Ca2Au4Zn3Ga (P-4m2)
functional: SCAN
calculated energy band gap: 0.0 eV

K2PbCd2Te4 (C2/m), uniaxial [100] strain of +1%
functional: r²SCAN
strain energy per atom: 0.348 meV per atom
σ_uniaxial (tensile > 0): 0.380 GPa